First-principles data

When Ca₂CrO₆Ti [P4/mmm] is calculated with PET-OMat-S (machine-learned potential), the volume is 11 Å3/atom.